Calculations on Li2Sr2Sn2Te5 [P-3m1] with r2SCAN+rVV10 yield a total magnetic moment per atom of 0.00 μB/atom.
With r2SCAN+rVV10, we obtain for CsRbNa2HfO4 [#46] a total magnetic moment per atom of 0.00 μB/atom.
Calculations on V15N16 [#187] with r²SCAN yield a total magnetic moment per atom of 0.00 μB/atom.
With HSE06, we obtain for ScAsS3 [#62] a total magnetic moment per atom of 0.00 μB/atom.
Calculations on ScNbGe [#129] with r²SCAN yield a total magnetic moment per atom of 0.21 μB/atom.
With r²SCAN, we obtain for Ti10Sn2C9 [#166] a total magnetic moment per atom of 0.00 μB/atom.
Calculations on CsC8Te [#2] with r2SCAN+rVV10 yield a total magnetic moment per atom of 0.00 μB/atom.
With r²SCAN, we obtain for PdAu7 [#139] a total magnetic moment per atom of 0.00 μB/atom.